Simulation summary

As31In17Se23Te29 glass by r²SCAN with HSE06's shift (remark: a learned potential made the glass; this method failed a lab check: Tauc gap, between like materials) => calculated Tauc gap 0.945 eV